Simulation summary

compound	symmetry	method	remark	formation energy referenced to the P63mc phases of SiC and GeC [meV atom⁻¹]
ordered Si0.5Ge0.5C	Cm	BEEF-vdW	doubtful: it includes the strain energy of another functional's geometry	9.344